Simulation summary

When Ag21AlSn2 [Immm] is calculated with MACE-MPA-0 (machine-learned potential), the aggregate shear-wave velocity VS is 1.470 km s⁻¹ and the elastic Debye temperature θD is 187.2 K. When YSc₃Al₂N₆ [#6] is calculated with PET-MAD-S 1.6 (machine-learned potential), the aggregate shear-wave velocity VS is 4.709 km s⁻¹ and the elastic Debye temperature θD is 686.3 K. We ran MACE-MPA-0 (machine-learned potential) on Ta₃NbMn₂Ru₆ [#107] and found that its aggregate shear-wave velocity VS is 2.500 km s⁻¹ and its elastic Debye temperature θD is 336.4 K. We ran PET-OMat-S (machine-learned potential) on Sr3Zn3SiGe2 [R32] and found that its aggregate shear-wave velocity VS is 2.669 km s⁻¹ and its elastic Debye temperature θD is 300.4 K. When Ti₂NbWCu₂ [#99] is calculated with DFT-r2SCAN, the aggregate shear-wave velocity VS is 2.412 km s⁻¹ and the elastic Debye temperature θD is 327.7 K. When Mg₃Hf₂TiN₆ [#12] is calculated with DFT-PBEsol, the aggregate shear-wave velocity VS is 4.468 km s⁻¹ and the elastic Debye temperature θD is 667.5 K. When Hg2Zn3Cd5S4Se6 [Cm] is calculated with PET-OMAD-S (machine-learned potential), the aggregate shear-wave velocity VS is 1.776 km s⁻¹ and the elastic Debye temperature θD is 203.3 K. When Sr₂Mg₂ZnAu₃Ga₄ [#8] is calculated with MACE-MPA-0 (machine-learned potential), the aggregate shear-wave velocity VS is 1.941 km s⁻¹ and the elastic Debye temperature θD is 231.1 K. We ran PET-OMat-S (machine-learned potential) on Sc₈Ag₄Zn₃Cd [#42] and found that its aggregate shear-wave velocity VS is 2.409 km s⁻¹ and its elastic Debye temperature θD is 295.3 K. When PtPdNi2Si3Ge [Pm] is calculated with MACE-MPA-0 (machine-learned potential), the aggregate shear-wave velocity VS is 2.792 km s⁻¹ and the elastic Debye temperature θD is 386.9 K. We ran SevenNet-l3i5 (machine-learned potential) on Ta₂RuCoNi₄ [#65] and found that its aggregate shear-wave velocity VS is 2.299 km s⁻¹ and its elastic Debye temperature θD is 329.1 K. We ran DFT-PBEsol on Hg₈N₄I₃Cl [#164] and found that its aggregate shear-wave velocity VS is 1.254 km s⁻¹ and its elastic Debye temperature θD is 140.3 K.